Calculated properties

| compound | space group | system | theory | remark | energy relative to the I212121 order [meV/atom] |
|---|---|---|---|---|---|
| tetragonal ordered CdS₀.₅Se₀.₅ | P-4m2, #115 | P-4m2 ordered phase, 67% dissimilar pairs | SCAN | doubtful: it includes the strain energy of another functional's geometry | 1.704 |
| tetragonal ordered Sn₀.₁₂₅Si₀.₃₇₅Ge₀.₅ | P-4m2, #115 | - | r²SCAN | - | 7.077 |
| orthorhombic BeSiCO | Pmm2, #25 | - | MACE-MPA-0 (machine-learned potential) | - | -14.44 |
| monoclinic GeSSe | Cc, #9 | - | SevenNet-0 (machine-learned potential) | doubtful: it relaxed to a cell whose proportions differ from the given one's by over 8% | -2.805 |
| triclinic InGaPAs | P1, #1 | P1 ordered phase, 58% dissimilar pairs | PBE | - | -2.267 |